Q: What does r2SCAN give for the (10-10) surface plane of NaO2Ta (P6_3/mmc)?
A: The surface energy γ is 1.64 J/m².

Q: What does r2SCAN give for the (100) surface plane of N4W2Zr (Cc) (remark: may be polar)?
A: The surface energy γ is 2.57 J/m².

Q: What does r2SCAN give for the (201) surface plane of CaIn4Se7 (C2)?
A: The surface energy γ is 0.38 J/m².

Q: What does r2SCAN give for the (101) surface of Mg5Cd2Ga (I4/mcm)?
A: The surface energy γ is 0.63 J/m².

Task: estimate the r2SCAN result for the (111) surface of V2H (P42/mnm).
Answer: surface energy γ 1.84 J/m²

Task: estimate the r2SCAN result for the (211) surface plane of C3Sc4 (I-43d) (remark: may be polar).
Answer: surface energy γ 1.96 J/m²

Task: estimate the r2SCAN result for the (111) surface plane of BeIr2Pt6Si3 (Cmmm).
Answer: surface energy γ 2.24 J/m²

Q: What does r2SCAN give for the (11-20) surface plane of Be31O32Zn (P3m1)?
A: The surface energy γ is 1.58 J/m².

Q: What does r2SCAN+rVV10 give for the (210) surface plane of Cl4Ga3O (P-1)?
A: The surface energy γ is 0.17 J/m².

Q: What does r2SCAN give for the (021) surface plane of GeNa2S3Sn (Cm) (remark: may be polar)?
A: The surface energy γ is 0.35 J/m².

Q: What does r2SCAN give for the (101) surface plane of tetragonal FOY?
A: The surface energy γ is 0.82 J/m².

Q: What does r2SCAN give for the (01-12) surface plane of O6Rb2TeW (R3m)?
A: The surface energy γ is 0.30 J/m².

Q: What does r2SCAN give for the (01-15) surface of BaY2ReIrH12 (R3m) (remark: may be polar)?
A: The surface energy γ is 0.53 J/m².

Task: estimate the r2SCAN result for the (114) surface of Zn3SiAs2Se2 (P-4m2).
Answer: surface energy γ 0.54 J/m²

Q: What does r2SCAN+rVV10 give for the (2-1-16) surface plane of F6GeIn (R-3) (remark: perhaps lowered by a distortion)?
A: The surface energy γ is 0.08 J/m².

Task: estimate the r2SCAN+rVV10 result for the (0001) surface plane of Cd3Cu2I18Mg5 (P321).
Answer: surface energy γ 0.11 J/m²

Task: estimate the r2SCAN+rVV10 result for the (11-2) surface plane of GePb2SnTe4 (Cm).
Answer: surface energy γ 0.39 J/m²

Task: estimate the r2SCAN result for the (01-12) surface plane of AlF6Sc (R-3).
Answer: surface energy γ 0.79 J/m²

Q: What does r2SCAN give for the (01-1) surface of Al6WO12 (P1) (remark: may be polar)?
A: The surface energy γ is 1.85 J/m².

Task: estimate the r2SCAN result for the (111) surface plane of AlCoGa (Pnma) (nonmagnetic calculation).
Answer: surface energy γ 1.66 J/m²

Task: estimate the r2SCAN+rVV10 result for the (123) surface of AgCuHgSnTe4 (I-4).
Answer: surface energy γ 0.45 J/m²

Q: What does r2SCAN+rVV10 give for the (0001) surface plane of H4Mg3O (P3m1)?
A: The surface energy γ is 0.10 J/m².

Task: estimate the r2SCAN result for the (101) surface plane of Ca6FeN5 (Pbcm).
Answer: surface energy γ 0.84 J/m²

Task: estimate the r2SCAN result for the (10-10) surface plane of O6Pb2TiZr (R3m).
Answer: surface energy γ 1.02 J/m²

Task: estimate the r2SCAN result for the (001) surface plane of B4CrRu (Pmma) (nonmagnetic calculation).
Answer: surface energy γ 2.69 J/m²

Q: What does r2SCAN+rVV10 give for the (111) surface of AgPbBi3Te3 (Pm-3m)?
A: The surface energy γ is 0.37 J/m².

Q: What does r2SCAN give for the (211) surface plane of Ca3OSb (Pm-3m)?
A: The surface energy γ is 0.36 J/m².

Task: estimate the r2SCAN result for the (21-31) surface plane of Co4Ge3Sn3Te6 (R-3) (nonmagnetic calculation).
Answer: surface energy γ 0.88 J/m²

Q: What does r2SCAN give for the (41-50) surface plane of CsF6Ta (R-3)?
A: The surface energy γ is 0.12 J/m².

Task: estimate the r2SCAN result for the (101) surface plane of GeO25Ta8Te (I-4) (remark: may be polar).
Answer: surface energy γ 1.17 J/m²

Task: estimate the r2SCAN result for the (100) surface of Sc3Ru4Sn (Im-3m).
Answer: surface energy γ 2.24 J/m²

Task: estimate the r2SCAN result for the (001) surface of Cs2AlTi2BO8 (Pna21) (remark: may be polar).
Answer: surface energy γ 0.79 J/m²